[r2SCAN on HSE06 geometries] AlN, Al-site Li adjacent to Al-site Zn, charge 0, spin 3/2, about Cs symmetry, nucleus: N with 2 Al at 1.86 Å, 1 Li at 1.96 Å and 1 Zn at 2.04 Å, 3.46 Å from the atom with the most spin: CQ(¹⁴N) = 4.97 MHz, integrated spin magnetization in the atom's Voronoi volume = 0.655 electrons